[HSE06] interstitial H in amorphous In-Ga-Zn oxide (In:Ga:Zn = 1:1:2), 162-atom sample no. 8, Fermi level at the conduction band minimum, against ½H2 (remark: a learned potential made the glass; not checked against measurements; includes a lasting rearrangement of the glass): E_form at the most stable site (OH beside 2 trapped e⁻, q = -1) = -0.21 eV
[r2SCAN] a-InGaZnO4, O atom (bonded to 2 Ga and 2 Zn; 2.80 Å from the defect) at an O vacancy (charge +2; the missing O was bonded to 2 Ga and 1 Zn; nearest metals Ga at 2.3 Å, Zn at 2.4 Å, Ga at 2.4 Å, Ga at 3.1 Å and In at 3.5 Å) (remark: such values missed their lab check; a learned potential made the glass): nuclear quadrupole coupling constant C_Q of ¹⁷O = 4.21 MHz, electric-field-gradient (EFG) asymmetry η = 0.46
[ωB97M-V//ωB97X-D3(BJ)] gas-phase dissociation MoO(acac)2⁺ → MoO(acac)⁺ + acac, acac: acetylacetonato (remark: not checked against measurements; far from the other functionals): ΔE_diss(0 K) = 5.20 eV
[r2SCAN+rVV10] pristine TiN(100), MoCl5 adsorbed on a full inhibitor layer of aniline (bound by aniline → C6H6N* + ½ H2; 4.5 per nm²), less one molecule per cell,, 1.78 nm² surface unit cell (remark: not checked against measurements; the adsorbed precursor is ionized, so this holds only at about one per cell): molecular adsorption energy (negative if bound) = -1.65 eV
[rev-vdW-DF2] pristine α-Al2O3(0001), band of the umbrella of CH3 bonded to N (2 modes per cell) at the reacting site after the step SiMe3(NMe2) → SiMe3* + NMe2*, 1.4 nm² supercell (remark: not checked against measurements; the product may have lower forms): infrared band strength per cell for out-of-plane polarisation = 0.4 km/mol
[rev-vdW-DF2] adlayer of CHC on the Si-terminated (110) surface of Mo3Si, 1.35 nm² surface supercell: Φ at 5.9 adsorbates per nm² = 4.35 eV, adsorbate Bader charge, averaged over the adlayer, at 5.9 adsorbates/nm² = -1.98 e
[ωB97X-D3(BJ)] gas-phase silyl-transfer TS leading from the reactants MoO2I2 and Si2H6 to the products MoO2(SiH3)I and SiH3I, reaction path with spin multiplicity 1: imaginary frequency magnitude = 118 cm⁻¹, sum of Hirshfeld charges on the atoms of the first reactant = -0.21 e
[HSE06 (relaxed in HSE06)] H interstitial defect in amorphous Ga2O3, N = 180 atoms, sample 2, EF − E_CBM = 0, with respect to ½H2 (remark: a learned potential made the glass; not checked against measurements): minimum formation energy among the sites for charge +1 = -0.01 eV, E_form at the most stable site (q = -1, hydride only for q = -1) = -0.27 eV
[HSE06] α-NbPt3, r2SCAN cell and atomic positions, with b > c > a: ρ₀λ product along a (constant mean free path approximation) = 13.2 ×10⁻¹⁶ Ω m², ρλ along the b axis at constant λ = 12.5 ×10⁻¹⁶ Ω m², product of bulk resistivity and electron mean free path for current along c, with constant mean free path = 31.6 ×10⁻¹⁶ Ω m², resistivity scaling figure of merit ρλ (constant-λ approximation, from orientation-averaged σ) = 16.0 ×10⁻¹⁶ Ω m²
[r2SCAN + SOC + Boltzmann transport with a constant mean free path] TaPt2 (Cmcm), r2SCAN structure, axes c < b < a (remark: not checked against measurements): orbital contribution to the transverse MR ratio (3-axis avg., B·λ = 100 T·nm) = 0.95 %, orbital contribution to the transverse MR ratio (3-axis avg., B·λ = 1000 T·nm) = 30 %, three-axis-averaged longitudinal orbital magnetoresistance at Bλ = 100 T·nm = 0.27 %, three-axis-averaged longitudinal orbital magnetoresistance at Bλ = 1000 T·nm = 7.2 %
[r2SCAN molecular dynamics] hydrogen-terminated silicon (111) surface (one H per topmost atom) after replacing 5.2 hydrogen atoms per square nanometer with bromine, recoil ejection of SiBr from the surface, SiBr group with 3 Si–Si bonds to the solid and its Si at 2.23 Å below the outermost atom, launched as a whole with 16.42 eV along the outward normal, 1.15 nm² surface cell, T = 0 K, single trajectory: magnetic moment enclosed by the atom-centred spheres of the SiBr at a simulation time of 9.63 fs = 0.00 μB, magnetic moment enclosed by the atom-centred spheres of the SiBr at a simulation time of 19.78 fs = 0.00 μB, magnetic moment enclosed by the atom-centred spheres of the SiBr at a simulation time of 30.3 fs = 0.00 μB, magnetic moment enclosed by the atom-centred spheres of the SiBr at a simulation time of 41.35 fs = 0.00 μB, magnetic moment enclosed by the atom-centred spheres of the SiBr at a simulation time of 54.94 fs = 0.00 μB, magnetic moment enclosed by the atom-centred spheres of the SiBr at a simulation time of 67.28 fs = 0.15 μB
[r2SCAN-D4//ωB97X-D3(BJ)] e + RhF(NH2) → F + Rh(NH2)+ + 2e (dissociative ionization, gas phase) (remark: not checked against measurements; a ground state's spin is unsure): thermochemical threshold Eth(0 K) = 11.84 eV
[r2SCAN] amorphous In-Ga-Zn oxide (In:Ga:Zn = 1:2:1), Zn atom (bonded to 4 O; 3.53 Å from the defect) at an O vacancy holding one H (charge +1; as H on metal; the missing O was bonded to 1 In, 1 Ga and 1 Zn; nearest metals Ga at 1.7 Å, Zn at 1.9 Å, In at 2.9 Å, Zn at 3.5 Å and Ga at 3.5 Å) (remark: such values missed their lab check; a learned potential made the glass; includes a lasting rearrangement of the glass): ⁶⁷Zn quadrupole coupling C_Q (eQV_zz/h) = 19.8 MHz, electric-field-gradient (EFG) asymmetry η = 0.73
[transition-state theory on r2SCAN-D4//PBE0-D3(BJ)] gas-phase reaction Te(iPr)2 + H2O → Te(iPr)(OH) + C3H8 (remark: not checked against measurements; the barrier from the reactants' complex may be much higher): log10 of the pseudo-first-order rate coefficient (s⁻¹) at 200 °C under 100 Pa of the co-reactant = -21.4, log10 of the pseudo-first-order rate coefficient (s⁻¹) at 300 °C under 100 Pa of the co-reactant = -17.1, log10 of the pseudo-first-order rate coefficient (s⁻¹) at 400 °C under 100 Pa of the co-reactant = -14.2
[r2SCAN-D4//ωB97X-D3(BJ)] dissociative attachment process e + CuCl(PF3) → Cl + Cu(PF3)⁻ in the gas phase (remark: not checked against measurements): thermochemical threshold Eth(0 K) = 3.66 eV
[transition-state theory on HSE06-D3(BJ)//r2SCAN+rVV10] a-SiO2 with a Si-CH3 coverage of 4.1 nm⁻², tricarbonyl(trimethylenemethane)ruthenium adsorbed, 1.45 nm² surface unit cell (remark: not checked against measurements; one patch of a glass that a learned potential made; the slab may have a lower form): Arrhenius activation energy of molecular desorption at 250 °C = 0.52 eV, log10 of the first-order rate constant for molecular desorption in s⁻¹ at 150 °C = 10.6, log10 of the first-order rate constant for molecular desorption in s⁻¹ at 250 °C = 11.8, log10 of the first-order rate constant for molecular desorption in s⁻¹ at 350 °C = 12.6, log10 of the first-order rate constant for molecular desorption in s⁻¹ at 450 °C = 13.2
[r2SCAN+rVV10] isolated slab with 5 metal-atom layers built from bulk P21/c Hf0.5Zr0.5O2 in the (101) orientation, alternating Hf/Zr atomic layers, clean surfaces (remark: not checked against measurements; the k-mesh can miss a band edge): E_vac − E_VBM at the surface with the higher E_vac = 7.29 eV, ionization energy of the surface with the lower vacuum level = 6.60 eV, electron affinity (EA) at the higher-vacuum-level face = 2.89 eV, lower-vacuum-level-side electron affinity = 2.20 eV, calculated electronic band gap (counting any surface states) = 4.4 eV
[r2SCAN with HSE06 band edges + a polaron self-interaction correction] sinoite (Si2ON2), lithium on the silicon site (remark: an unsure finite-size correction; a charge may not be stable; such peaks were too low in GaN): emission peak energy for radiative electron capture in charge state -2 = 2.08 eV
[B2GP-PLYP-D3(BJ)//ωB97X-D3(BJ)] gas-phase dissociative ionization e⁻ + SnMe3(iPr) → SnMe3⁺ + iPr + 2 e⁻ (remark: not checked against measurements): thermochemical threshold Eth(0 K) = 8.93 eV
[PBEsol ΔSCF on r2SCAN+rVV10 geometries] pristine RuAl(110), N atom (bonded to 2 C and Zr, and to Ru of the surface; one of 2 alike) of intact adsorbed ZrCp(NMe2)3, adsorption density 1.00 nm⁻² (remark: its lab check passed, but had no case like this): binding energy of the N 1s photoemission line (zero at the Fermi level, calibrated using one measured line) = 398.85 eV
[CCSD(T)//ωB97X-D3(BJ)] the gas-phase dissociative electron attachment e⁻ + GaMe2F → GaMeF + CH3⁻ (remark: not checked against measurements): thermochemical threshold Eth(0 K) = 3.19 eV
[RPBE//rev-vdW-DF2] the reaction 3 AlH3(N(CH3)3)(g) + Ni(CH2CHCH2)2(g) → NiAl3(s) + 3 N(CH3)3(g) + 2 CH3CHCH2(g) + 7/2 H2(g) (remark: this method missed its lab check, putting depositions too far uphill): E_elec(products) − E_elec(reactants) = -3.89 eV, reaction free energy ΔG(T = 200 °C, pi = 1 bar for each gas) = -6.62 eV, reaction free energy ΔG(T = 300 °C, pi = 1 bar for each gas) = -7.19 eV, reaction free energy ΔG(T = 400 °C, pi = 1 bar for each gas) = -7.76 eV
[r2SCAN] near-interface regular oxygen atom, a-HfO2 on a-InGaZn4O7, 1.8 Å into the amorphous InGaZn4O7 from interface 1, total charge +1, reaction: O-H → H on another O, sought towards the channel's middle (remark: one path at one site in one model; only H's modes are counted; not checked against measurements): zero-point vibrational energy (ZPVE) correction to the forward barrier height, with H = -0.144 eV, ZPE correction to Ea,fwd with D in place of H = -0.102 eV, zero-point energy correction to the reverse barrier for hydrogen = -0.129 eV, ZPE(transition state) − ZPE(final state) for deuterium = -0.092 eV, change in reaction energy due to zero-point energy, for hydrogen = -0.015 eV, zero-point energy correction to the reaction energy, with deuterium = -0.011 eV
[HSE06] c-BAs, sulfur on the arsenic site (remark: this method missed its lab check): (1+/0) level relative to the valence band maximum = 1.72 eV, (1+/0) level's depth below the conduction band minimum = 0.11 eV
[PBE0-D3(BJ)//ωB97X-D3(BJ)] electron-impact dissociative attachment of TaCl2 gas forming TaCl and Cl⁻ (remark: not checked against measurements; includes a large, rough spin-orbit shift; a ground state's spin is unsure): thermochemical threshold Eth(0 K) = 1.76 eV
[HSE06 on r2SCAN geometries] amorphous In-Ga-O with In:Ga = 3:1, Ga atom (bonded to 4 O; 3.74 Å from the defect) at interstitial H (charge +1; as a hydroxyl; nearest metals In at 2.5 Å, In at 2.7 Å, In at 2.7 Å, In at 2.9 Å and In at 3.2 Å) (remark: such values missed their lab check; a learned potential made the glass): nuclear quadrupole coupling constant C_Q of ⁷¹Ga = 17.1 MHz
[rev-vdW-DF2//r2SCAN+rVV10] bare W(110), triethylaluminium adsorbed on a full inhibitor layer of (dimethylamino)trimethylsilane (bound by SiMe3(NMe2) → SiC5H14N* + ½ H2; 2.0 per nm²), less one molecule per cell,, 1.48 nm² cell (remark: not checked against measurements): molecular adsorption energy (negative if bound) = -2.25 eV
[PBEsol on r2SCAN geometries] ZnTe (#216), slip by 1/2[1-10] on the (111) plane, on the shuffle plane, 3% out-of-plane compression, constant-stress work term included (remark: not checked against measurements): γus (normal and lateral relaxation) = 589 mJ/m²
[r2SCAN] amorphous oxide with a metal composition of In:Ga:Zn = 2:1:1, O atom (bonded to 2 In and 1 Ga; to 3 In and 1 Ga without the defect; 3.40 Å from the defect) at an O vacancy holding two H (charge +2; as one H on metal and a hydroxyl; the missing O was bonded to 2 Ga and 1 Zn; nearest metals Ga at 1.8 Å, Ga at 1.9 Å, Zn at 2.1 Å, Ga at 2.5 Å and Ga at 3.7 Å) (remark: not checked against measurements; a learned potential made the glass; without the cell's charged background, about 0.2 eV higher per unit of positive charge; with the core hole its sign may differ): initial-state O 1s core-level binding energy shift relative to the O average in the defect-free film = 0.48 eV, initial-state O 1s core-level binding energy shift relative to the same atom in the defect-free structure = 0.30 eV
[r2SCAN+rVV10] short-circuited W(110)/Hf0.5Zr0.5O2(001)/W(110) capacitor with a polar Pca2_1 film, 8 cation planes thick, ordered alloy, bcc W strained to fit the film, abrupt single-domain model, polarization counted from cubic fluorite, with 1/6 O removed for each outermost cation at its top interface, polarized toward the top interface (remark: the same calculation in HSE06 missed its lab check): electron SBH at the interface on the tail side of the polarization vector = 1.61 eV, electron Schottky barrier height with polarization pointing toward the interface = 1.76 eV, φBp at the interface where P points from the electrode into the film = 3.01 eV, p-type SBH (polarization into the interface) = 2.86 eV
[RPBE on rescaled r2SCAN geometries] Cu (#225), interstitial carbon atom paired with a substitutional sulfur atom on the copper site, supercell with 108 lattice sites (remark: not checked against measurements): E_bind for the most energetically favourable geometry found (positive if bound) = 0.110 eV
[r2SCAN-D4//ωB97X-D3(BJ)] gaseous MoEtCl, name: chloro(ethyl)molybdenum (remark: not checked against measurements; an electronic state is unsure): VDE of the anion after isomerisation = 2.41 eV